compound	space group	case	theory	remark	result
SnGe3Se3Te	#8	(010)-oriented surface, 4.1 Å slab	r²SCAN	-	conduction band minimum below the vacuum level 3.87 eV
AuMgCa4	#216	Mg-site Li, 1 of 4 replaced	BEEF-vdW	doubtful: it includes the strain energy of another functional's geometry	ΔE_sub 0.22 eV
211 MAX phase AlTa2C	-	Ta-site Zr, with 6.25% zirconium	r²SCAN	-	unit-cell parameter a 3.087 Å; c 13.98 Å; ⟨d_NN⟩ (dopant site, 3-fold coordination) 2.255 Å; ΔV_atom/V_atom 1.093 %
GaInSe3	#12	2D sheet, 1 layer thick	r²SCAN	doubtful: it includes the strain energy of another functional's geometry	formation energy from the elements -0.61 eV atom⁻¹